With HSE06 + Boltzmann transport with a constant mean free path, we obtain for Zr2CuGe4 in #63 (r²SCAN meta-GGA geometry, axes labelled b, a, c from longest to shortest) (remark: the same calculation in r2SCAN missed its lab check; so anisotropic that a polycrystal's value can lie far from the mean) an apparent carrier concentration from the magnitude of the mean Hall coefficient at 295 K of 0.736 ×10²² cm⁻³ and a μ_Hall/ℓ (T = 295 K, MFP ℓ in nm) of 3.67 cm2/V·s.
With LAK + Boltzmann transport with a constant mean free path, we obtain for SrSn4 in #63 (after r2SCAN structural relaxation, unit cell with a < c < b) (remark: the same calculation in r2SCAN missed its lab check) an apparent carrier concentration from the magnitude of the mean Hall coefficient at 295 K of 5.10 ×10²² cm⁻³ and a μ_Hall/ℓ (T = 295 K, MFP ℓ in nm) of 0.824 cm2/V·s.
With r2SCAN + Boltzmann transport with a constant mean free path, we obtain for Li2Ni12P7 in #174 (crystal structure from r2SCAN) (remark: this method missed its lab check; so anisotropic that a polycrystal's value can lie far from the mean) an apparent carrier concentration from the magnitude of the mean Hall coefficient at 295 K of 3.40 ×10²² cm⁻³ and a μ_Hall/ℓ (T = 295 K, MFP ℓ in nm) of 0.996 cm2/V·s.
Calculations on Hg in #166 (crystal structure from r2SCAN) with r2SCAN + Boltzmann transport with a constant mean free path (remark: this method missed its lab check; the lattice has imaginary phonons at 295 K in one or more functionals; the bands' parts of the mean Hall coefficient nearly cancel, so unequal scattering could change even its sign) yield an apparent carrier concentration from the magnitude of the mean Hall coefficient at 295 K of 7.25 ×10²² cm⁻³ and a μ_Hall/ℓ (T = 295 K, MFP ℓ in nm) of 0.681 cm2/V·s.
With HSE06 + Boltzmann transport with a constant mean free path, we obtain for ZrRuP in Pnma (r2SCAN structure, axes b < a < c) (remark: the same calculation in r2SCAN missed its lab check) an apparent carrier concentration from the magnitude of the mean Hall coefficient at 295 K of 22.7 ×10²² cm⁻³ and a μ_Hall/ℓ (T = 295 K, MFP ℓ in nm) of 0.153 cm2/V·s.
With r2SCAN with spin–orbit coupling + Boltzmann transport with a constant mean free path, we obtain for Lu2Ni2In in #127 (crystal structure from r2SCAN) (remark: the same calculation in r2SCAN missed its lab check) an apparent carrier concentration from the magnitude of the mean Hall coefficient at 295 K of 23.3 ×10²² cm⁻³ and a μ_Hall/ℓ (T = 295 K, MFP ℓ in nm) of 0.162 cm2/V·s.
With PBEsol + Boltzmann transport with a constant mean free path, we obtain for LaAuAl in #62 (structure optimized with r2SCAN, axes chosen so that a > c > b) (remark: the same calculation in r2SCAN missed its lab check) an apparent carrier concentration from the magnitude of the mean Hall coefficient at 295 K of 17.7 ×10²² cm⁻³ and a μ_Hall/ℓ (T = 295 K, MFP ℓ in nm) of 0.196 cm2/V·s.
Calculations on Li2AuTl in #216 (crystal structure from r2SCAN) with HSE06 + Boltzmann transport with a constant mean free path (remark: the same calculation in r2SCAN missed its lab check; the lattice has imaginary phonons at 295 K in one or more functionals) yield an apparent carrier concentration from the magnitude of the mean Hall coefficient at 295 K of 10.2 ×10²² cm⁻³ and a μ_Hall/ℓ (T = 295 K, MFP ℓ in nm) of 0.585 cm2/V·s.
With r2SCAN with spin–orbit coupling + Boltzmann transport with a constant mean free path, we obtain for Ba5Ga5Sn in #187 (crystal structure from r2SCAN) (remark: the same calculation in r2SCAN missed its lab check; may not be converged) an apparent carrier concentration from the magnitude of the mean Hall coefficient at 295 K of 0.725 ×10²² cm⁻³ and a μ_Hall/ℓ (T = 295 K, MFP ℓ in nm) of 2.23 cm2/V·s.
Calculations on Sc5Si3 in #193 (crystal structure from r2SCAN) with PBEsol + Boltzmann transport with a constant mean free path (remark: the same calculation in r2SCAN missed its lab check) yield an apparent carrier concentration from the magnitude of the mean Hall coefficient at 295 K of 1.07 ×10²² cm⁻³ and a μ_Hall/ℓ (T = 295 K, MFP ℓ in nm) of 1.96 cm2/V·s.
With LAK + Boltzmann transport with a constant mean free path, we obtain for YNi2Ge2 in #139 (crystal structure from r2SCAN) (remark: the same calculation in r2SCAN missed its lab check) an apparent carrier concentration from the magnitude of the mean Hall coefficient at 295 K of 18.9 ×10²² cm⁻³ and a μ_Hall/ℓ (T = 295 K, MFP ℓ in nm) of 0.296 cm2/V·s.
With r2SCAN with spin–orbit coupling + Boltzmann transport with a constant mean free path, we obtain for Os2B3 in #194 (crystal structure from r2SCAN) (remark: the same calculation in r2SCAN missed its lab check) an apparent carrier concentration from the magnitude of the mean Hall coefficient at 295 K of 1.80 ×10²² cm⁻³ and a μ_Hall/ℓ (T = 295 K, MFP ℓ in nm) of 2.15 cm2/V·s.
Calculations on B2 YIn in #221 (crystal structure from r2SCAN) with r2SCAN + Boltzmann transport with a constant mean free path (remark: this method missed its lab check) yield an apparent carrier concentration from the magnitude of the mean Hall coefficient at 295 K of 1.02 ×10²² cm⁻³ and a μ_Hall/ℓ (T = 295 K, MFP ℓ in nm) of 2.73 cm2/V·s.
With PBEsol + Boltzmann transport with a constant mean free path, we obtain for Sc3GaC in Pm-3m (r2SCAN structure) (remark: the same calculation in r2SCAN missed its lab check; its Fermi surface is small, so slight doping could change this greatly) an apparent carrier concentration from the magnitude of the mean Hall coefficient at 295 K of 0.0513 ×10²² cm⁻³ and a μ_Hall/ℓ (T = 295 K, MFP ℓ in nm) of 4.56 cm2/V·s.
With PBEsol + Boltzmann transport with a constant mean free path, we obtain for ZrNiGa in #189 (crystal structure from r2SCAN) (remark: the same calculation in r2SCAN missed its lab check; so anisotropic that a polycrystal's value can lie far from the mean) an apparent carrier concentration from the magnitude of the mean Hall coefficient at 295 K of 0.377 ×10²² cm⁻³.
With r2SCAN with spin–orbit coupling + Boltzmann transport with a constant mean free path, we obtain for ScRh3B in #221 (crystal structure from r2SCAN) (remark: the same calculation in r2SCAN missed its lab check) an apparent carrier concentration from the magnitude of the mean Hall coefficient at 295 K of 5.18 ×10²² cm⁻³ and a μ_Hall/ℓ (T = 295 K, MFP ℓ in nm) of 0.967 cm2/V·s.